Simulation summary

[DFT-r2SCAN] MgAu6Zn12 (R-3): N(E_F) = 0.24 per eV per atom
[DFT-r2SCAN] Zr2RhIr3Si4 (P-4m2): N(E_F) = 0.50 per eV per atom